Relaxed structures from a DFT study of MoO2Cl2 adsorbed on AlN(10-10), with one OH on each top Al and one H on each top N

They can include metastable forms and reference structures, such as a clean host or a free molecule. Learned potentials proposed many of the starting structures, and made any amorphous part.

A slab (Al48Cl2H24MoN48O14), relaxed in r2SCAN+rVV10 with the first 66 atoms held:
137
Lattice="10.556 0 0 -4.6852 8.7729 0 0 0 34" pbc="T T F"
H 3.759 1.331 5
H 6.495 2.793 5.001
H -1.322 4.256 5
H 1.415 5.717 5.001
H 4.154 7.18 5
H -3.665 8.642 5.001
O 1.744 0.235 5.521
O 4.482 1.697 5.521
O 7.219 3.159 5.521
O -0.599 4.622 5.521
O 2.139 6.083 5.521
O 4.877 7.546 5.521
H 8.129 1.276 6.295
H 0.311 2.738 6.295
H 3.049 4.2 6.295
H 5.787 5.662 6.295
H -2.032 7.125 6.295
H 0.706 8.587 6.295
Al 1.382 0.71 7.15
N 8.305 0.917 7.241
Al 4.12 2.172 7.15
N 0.487 2.38 7.241
Al 6.857 3.634 7.15
N 3.225 3.842 7.241
Al -0.961 5.096 7.15
N 5.963 5.304 7.241
Al 1.777 6.558 7.15
N -1.856 6.766 7.241
Al 4.515 8.021 7.15
N 0.882 8.228 7.241
Al 6.636 0.75 8.088
N 3.014 0.944 8.072
Al -1.182 2.212 8.088
N 5.751 2.406 8.072
Al 1.556 3.675 8.088
N 8.489 3.868 8.072
Al 4.293 5.137 8.088
N 0.671 5.33 8.072
Al -3.525 6.599 8.088
N 3.409 6.792 8.072
Al -0.787 8.061 8.088
N -4.409 8.254 8.072
N 6.924 0.212 9.869
Al 2.738 1.462 9.861
N -0.894 1.675 9.868
Al 5.475 2.924 9.861
N 1.844 3.137 9.868
Al -2.343 4.386 9.861
N 4.582 4.599 9.869
Al 0.395 5.848 9.861
N -3.237 6.061 9.869
Al 3.133 7.31 9.861
N -0.499 7.523 9.869
Al -4.685 8.772 9.861
Al 5.278 0.001 10.768
N 1.645 0.212 10.762
Al 8.015 1.463 10.768
N 4.383 1.675 10.762
Al 0.197 2.925 10.768
N 7.121 3.137 10.762
Al 2.935 4.387 10.768
N -0.697 4.599 10.762
Al 5.673 5.849 10.768
N 2.041 6.061 10.762
Al -2.145 7.311 10.768
N 4.778 7.523 10.762
Al 1.369 0.73 12.552
N 8.295 0.945 12.556
Al 4.106 2.194 12.551
N 0.472 2.404 12.556
Al 6.844 3.657 12.555
N 3.211 3.867 12.554
Al -0.975 5.119 12.555
N 5.951 5.331 12.562
Al 1.764 6.58 12.551
N -1.87 6.792 12.562
Al 4.502 8.041 12.552
N 0.871 8.255 12.554
N 3.016 0.943 13.449
N 3.409 6.791 13.45
Al 6.647 0.732 13.451
Al -1.172 2.195 13.456
N 5.752 2.405 13.452
Al 1.566 3.656 13.451
N -2.067 3.87 13.46
Al 4.301 5.115 13.457
N 0.673 5.33 13.452
Al -3.513 6.578 13.47
Al -0.772 8.043 13.456
N -4.408 8.253 13.451
Al -0.007 0.013 15.231
N 6.931 0.217 15.235
Al 2.727 1.482 15.229
Al 5.46 2.942 15.235
N 1.836 3.134 15.234
Al -2.356 4.41 15.245
N 4.569 4.59 15.24
Al 0.389 5.872 15.234
Al 3.123 7.331 15.229
N -0.485 7.528 15.239
N -0.894 1.673 15.25
N -3.239 6.064 15.273
N 1.66 0.19 16.064
Al 8.023 1.452 16.14
N 4.394 1.644 16.08
Al 0.202 2.914 16.137
N 7.128 3.112 16.079
N -0.68 4.58 16.077
N 2.061 6.035 16.08
N 4.789 7.5 16.065
Al 2.937 4.358 16.166
Al 5.661 5.822 16.173
Al -2.116 7.306 16.172
Al 0.615 8.756 16.166
H 1.469 0.469 17.034
H 4.199 1.985 17.028
H 6.977 3.432 17.044
H -0.861 4.883 17.043
H 1.885 6.387 17.028
H 4.663 7.815 17.034
O 8.33 0.969 17.806
O 0.439 2.394 17.805
O 2.976 3.702 17.776
O 5.689 5.192 17.778
O -1.607 6.931 17.777
O 1.134 8.356 17.776
H 7.565 0.51 18.204
H 1.25 2.774 18.194
H 3.6 4.072 18.408
H 0.475 8.037 18.401
H 5.971 5.681 18.553
H -2.168 6.976 18.553
Cl -1.988 3.734 19.129
Cl -4.46 8.366 19.061
Mo -0.891 1.685 19.565
O 8.513 1.008 20.582
O 0.308 2.267 20.586

A slab (Al48Cl2H24MoN48O14), relaxed in r2SCAN+rVV10 with the first 66 atoms held:
137
Lattice="10.556 0 0 -4.6852 8.7729 0 0 0 34" pbc="T T F"
H 3.759 1.331 5
H 6.495 2.793 5.001
H -1.322 4.256 5
H 1.415 5.717 5.001
H 4.154 7.18 5
H -3.665 8.642 5.001
O 1.744 0.235 5.521
O 4.482 1.697 5.521
O 7.219 3.159 5.521
O -0.599 4.622 5.521
O 2.139 6.083 5.521
O 4.877 7.546 5.521
H 8.129 1.276 6.295
H 0.311 2.738 6.295
H 3.049 4.2 6.295
H 5.787 5.662 6.295
H -2.032 7.125 6.295
H 0.706 8.587 6.295
Al 1.382 0.71 7.15
N 8.305 0.917 7.241
Al 4.12 2.172 7.15
N 0.487 2.38 7.241
Al 6.857 3.634 7.15
N 3.225 3.842 7.241
Al -0.961 5.096 7.15
N 5.963 5.304 7.241
Al 1.777 6.558 7.15
N -1.856 6.766 7.241
Al 4.515 8.021 7.15
N 0.882 8.228 7.241
Al 6.636 0.75 8.088
N 3.014 0.944 8.072
Al -1.182 2.212 8.088
N 5.751 2.406 8.072
Al 1.556 3.675 8.088
N 8.489 3.868 8.072
Al 4.293 5.137 8.088
N 0.671 5.33 8.072
Al -3.525 6.599 8.088
N 3.409 6.792 8.072
Al -0.787 8.061 8.088
N -4.409 8.254 8.072
N 6.924 0.212 9.869
Al 2.738 1.462 9.861
N -0.894 1.675 9.868
Al 5.475 2.924 9.861
N 1.844 3.137 9.868
Al -2.343 4.386 9.861
N 4.582 4.599 9.869
Al 0.395 5.848 9.861
N -3.237 6.061 9.869
Al 3.133 7.31 9.861
N -0.499 7.523 9.869
Al -4.685 8.772 9.861
Al 5.278 0.001 10.768
N 1.645 0.212 10.762
Al 8.015 1.463 10.768
N 4.383 1.675 10.762
Al 0.197 2.925 10.768
N 7.121 3.137 10.762
Al 2.935 4.387 10.768
N -0.697 4.599 10.762
Al 5.673 5.849 10.768
N 2.041 6.061 10.762
Al -2.145 7.311 10.768
N 4.778 7.523 10.762
Al 1.367 0.729 12.553
N 8.292 0.943 12.559
Al 4.108 2.193 12.552
N 0.472 2.404 12.556
Al 6.844 3.656 12.554
N 3.216 3.868 12.552
Al -0.976 5.118 12.553
N 5.951 5.331 12.556
Al 1.764 6.582 12.552
N -1.87 6.791 12.558
Al 4.502 8.042 12.555
N 0.87 8.255 12.557
N 3.015 0.941 13.446
Al 1.569 3.657 13.44
N 0.672 5.33 13.45
Al 6.646 0.731 13.462
Al 9.382 2.191 13.459
N 5.753 2.406 13.454
N -2.066 3.866 13.457
Al 4.306 5.119 13.454
Al 7.04 6.581 13.46
N 3.409 6.792 13.456
Al -0.776 8.041 13.457
N -4.41 8.257 13.461
Al -0.007 0.016 15.25
N 6.926 0.215 15.249
Al 2.734 1.472 15.227
Al 5.465 2.943 15.236
N 1.851 3.132 15.22
Al 8.198 4.411 15.238
N 4.58 4.599 15.239
Al 0.384 5.875 15.231
N 7.311 6.061 15.245
Al 3.121 7.333 15.239
N -0.5 7.524 15.242
N -0.893 1.675 15.258
N 1.662 0.188 16.081
N 4.398 1.651 16.07
Al 0.217 2.924 16.108
N 7.136 3.114 16.087
Al 2.94 4.37 16.131
N -0.681 4.574 16.074
N 2.053 6.035 16.076
N 4.79 7.498 16.089
Al 8.019 1.442 16.18
Al 5.677 5.824 16.171
Al -2.134 7.283 16.168
Al 0.599 8.752 16.172
H 4.179 1.935 17.031
H 6.923 3.466 17.028
H -0.852 4.915 17.03
H 1.848 6.332 17.039
H 4.59 7.833 17.039
H 1.599 0.472 17.068
O 8.179 0.838 17.795
O 0.547 2.545 17.789
O 3.124 3.808 17.774
O 5.798 5.202 17.782
O -1.979 6.67 17.774
O 0.753 8.213 17.805
H 3.853 4.185 18.288
H -1.283 7.01 18.346
H 1.493 8.543 18.326
H 6.438 5.588 18.389
H 8.673 1.273 18.492
O 2.568 1.231 18.745
H 3.25 0.901 19.34
Mo 1.556 2.789 19.299
Cl 0.884 5.048 19.444
O 0.564 2.179 20.492
Cl 3.396 3.274 20.691
